Computed values

Within PBE, tetragonal Ba3AlSe4F in I4/mcm, tetragonal is found to have a net magnetic moment of 0.00 μB/atom.
monoclinic La2ThGeSe3 in Cc, monoclinic was studied in r²SCAN+rVV10, where its net magnetic moment equals 0.00 μB/atom.
Within r2SCAN, Sc3Hf2Si3 in Cmcm is found to have a net magnetic moment of 0.00 μB/atom.
Within r2SCAN, VCoOsZn in P4/nmm is found to have a net magnetic moment of 0.00 μB/atom.
Li5Si in P6/mmm was studied in HSE06, where its net magnetic moment equals 0.00 μB/atom.
Within r²SCAN+D4, orthorhombic VOF3 in Imm2, orthorhombic is found to have a net magnetic moment of 0.00 μB/atom.
Within r2SCAN, orthorhombic Cs2PdBr4 in Cmce, orthorhombic is found to have a net magnetic moment of 0.00 μB/atom.
Within r2SCAN, orthorhombic Y2MgCo4Zn in Pmm2, orthorhombic is found to have a net magnetic moment of 0.78 μB/atom.
Within r2SCAN, rhombohedral RbIrO2 in R-3m, rhombohedral is found to have a net magnetic moment of 0.00 μB/atom.
Within PBE, rhombohedral EuSiF6 in R-3, rhombohedral is found to have a net magnetic moment of 0.88 μB/atom.
Within r²SCAN+rVV10, Nb8MoSe in C2/m is found to have a net magnetic moment of 0.00 μB/atom.
Within r2SCAN, rhombohedral ScRhS3 in R-3, rhombohedral is found to have a net magnetic moment of 0.00 μB/atom.
rhombohedral Mg2Be2ZrN4 in R-3m, rhombohedral was studied in r2SCAN, where its net magnetic moment equals 0.00 μB/atom.
Within r2SCAN, tetragonal ZrTi4Be2N2 in I4/mmm, tetragonal is found to have a net magnetic moment of 0.00 μB/atom.
orthorhombic CsBaBr3 in Cmcm, orthorhombic was studied in HSEsol, where its net magnetic moment equals 0.00 μB/atom.
Within r2SCAN, tetragonal SiAs2O5 in I-4, tetragonal is found to have a net magnetic moment of 0.00 μB/atom.
Within r²SCAN+rVV10, rhombohedral LiSnF3 in R3m, rhombohedral is found to have a net magnetic moment of 0.00 μB/atom.
Within r²SCAN+U+rVV10, orthorhombic TiCl3 in Fddd, orthorhombic is found to have a net magnetic moment of 0.00 μB/atom.
monoclinic MgGeB2O6 in C2/c, monoclinic was studied in r2SCAN, where its net magnetic moment equals 0.00 μB/atom.
orthorhombic RbLuHfO4 in Pnma, orthorhombic was studied in HSEsol, where its net magnetic moment equals 0.00 μB/atom.
Within r2SCAN, orthorhombic LiLaAl2 in Cmcm, orthorhombic is found to have a net magnetic moment of 0.00 μB/atom.
tetragonal Mn6Pt9Ga4 in P-4m2, tetragonal was studied in r2SCAN (remark: the magnetic order is undecided), where its net magnetic moment equals 0.00 μB/atom.
monoclinic Ti2TaO6 in C2/m, monoclinic was studied in r²SCAN+U, where its net magnetic moment equals 0.00 μB/atom.
rhombohedral LiCl·6H2O in R-3, rhombohedral was studied in r²SCAN+D3, where its net magnetic moment equals 0.00 μB/atom.